NiY2S (space group Cmcm)
functional: DFT-r2SCAN
hyperbolic window width: 0.00 eV
average interband ε₂ between 800 and 2500 nm: 30

Sn5Te6 (space group C2/m)
functional: r2SCAN+rVV10
hyperbolic window width: 0.00 eV
average interband ε₂ between 800 and 2500 nm: 19

Pd4ZrAs2 (space group P42/mnm)
functional: DFT-r2SCAN
hyperbolic window width: 0.00 eV
average interband ε₂ between 800 and 2500 nm: 36

Sc3Mg2Zn2 (space group C2/m)
functional: DFT-r2SCAN
hyperbolic window width: 0.00 eV
average interband ε₂ between 800 and 2500 nm: 32

Zn5Pt2Sr5 (space group C2/m)
functional: DFT-r2SCAN
hyperbolic window width: 0.00 eV
average interband ε₂ between 800 and 2500 nm: 36

Ga5Rh3La2 (space group Ibam)
functional: DFT-r2SCAN
hyperbolic window width: 0.00 eV
average interband ε₂ between 800 and 2500 nm: 37

Zn3Y2 (space group Immm)
functional: DFT-r2SCAN
hyperbolic window width: 0.00 eV
average interband ε₂ between 800 and 2500 nm: 38

CuPt5Mg6 (space group P2/m)
functional: DFT-r2SCAN
hyperbolic window width: 0.00 eV
average interband ε₂ between 800 and 2500 nm: 34